First-principles data

Within r²SCAN+rVV10, Ca2LaRh2O7 (Cmc21) (remark: the magnetic order is undecided) is found to have a largest local moment of 0.27 Bohr magnetons, a saturation magnetization of 0.08 T, an absolute value of the spin polarization at E_F of 99 % and an energy of the lowest non-ferromagnetic order relative to the ferromagnetic state of 1 meV per magnetic atom.